DFT results

Q: What does DFT (r2SCAN) give for a neutral palladium antisite on the platinum site in CuPdPtFe (#119) (32 atoms/cell)?
A: The average outward relaxation of the first-neighbor shell around the defect is 0.001 Å and the maximum atomic displacement in the host lattice is 0.012 Å.

Q: What does hybrid DFT (HSE06) give for the (010) Nb$_{2}$Fe$_{2}$O$_{7}$ surface (#12) (4.0 Å thin film) (remark: doubtful: this k-mesh is coarse for a metal)?
A: The EA is 3.5 eV.

Q: What does TM give for a neutral gallium antisite on the platinum site in GaPt$_{6}$Ba$_{2}$Ge (#166) (30 atoms/cell)?
A: The DOS within ~0.4 eV of E$_{F}$ is 0.410 states/eV per atom.

Task: estimate the DFT (r2SCAN) result for the (110) Ga$_{2}$InSb$_{3}$ surface (#36) (8.6 Å thin film).
Answer: EA 3.7 eV

Q: What does DFT (PBEsol) give for TaNb4Se4 (I4/m)?
A: The E$_{f}$ is -0.8 eV/atom.

Q: What does BEEF-vdW give for Pt substituting for Co in MgLaCoAl2 (P4/mmm) (1 in 8)?
A: The DOS within ~0.4 eV of E$_{F}$ is 0.471 states/eV per atom.

Q: What does hybrid DFT (HSE06) give for a chromium-for-tantalum substitution in tantalum(V) oxide (#59) (Cr doping level: 12.5%)?
A: The theoretical largest spacing between adjacent energy levels near the Fermi level is 2.301 eV, the theoretical E$_{LUMO}$ − E$_{HOMO}$ is 2.301 eV and the total magnetic moment per cell is 1 μB.
As measured, undoped Ta2O5 (phase not stated) has a band gap of 3.85 eV (crystalline).

Q: What does TASK give for Ag$_{3}$MnS$_{4}$ (#121)?
A: The DOS within ~0.2 eV of E$_{F}$ is 0.390 states/eV per atom, the near-E$_{F}$ spin polarization is 88.27 % and the largest local magnetic moment (spin contribution) is 3.244 μB.